First-principles data

## Mg2Ni2H5 in P4/mmm
PBEsol results
density: 4.04 g/cm³
energy above competing phases: 25 meV/atom
states at Fermi level: 0.18 per eV per atom